Q: What does r2SCAN+D3(BJ) give for ScAsS3 in P21/m?
A: The formation energy per atom is -1.23 eV/atom.

Q: What does r2SCAN+D3(BJ)-ATM give for baryte (barium sulfate)?
A: The formation energy per atom is -2.51 eV/atom.
Experiment gives it a formation enthalpy of -1473.2 kJ/mol (baryte).